PET-OMAD-S (machine-learned potential) run on Nb3AsP2 (space group Cm), Cm order with 50% unlike pairs finished: energy relative to the Cm ordering with 42% unlike pairs = -2.185 meV per atom
PBE run on epsilon-NbN (space group P63/mmc), started as P63/mmc (form 1) finished: a-axis lattice constant = 3.008 angstrom, c = 11.06 angstrom, density ρ = 8.191 g cm⁻³, ⟨dNN⟩ = 2.207 angstrom, minimum pair distance r_min around Nb sites = 2.193 angstrom; vs measured: a = 2.959, c = 11.271 Å (B_i); NbN (phase not stated): density 8.4 g/cm³ (298 K)
PBEsol run on Ni3CoSi8 (space group Pmmm, orthorhombic), +1.5% biaxial strain in the (001) plane finished: calculated band gap = 0.00 eV
AM05 run on Ni4AgCuBi2 (space group Pm), on the lattice of Ni4AgCuSn2 finished: DOS within ~0.2 eV of EF = 0.656 states/eV per atom